First-principles data

r2SCAN+rVV10 gives a Cl atom (bonded to 3 W of the surface; one of 4 alike) of reacted SnCl4 (split into Sn (on W) and 4 × Cl (on W)) on W(110) (clean surface) (θ = 0.88 nm⁻²) (remark: other products may be lower) a length of the shortest bond from chlorine to surface tungsten of 2.49 Å, a longest Cl–W(surf) bond length of 2.59 Å and a height z (z = 0 at the top heavy atom of the adsorbate-free surface) of 1.9 Å.